First-principles data

[r²SCAN+SOC] monoclinic KTaS5 in P21/c, V(S)^{0} (site 5 of 10), 56-atom cell, from the pure elements (remark: doubtful: it includes the strain energy of another functional's geometry): formation energy = 0.51 eV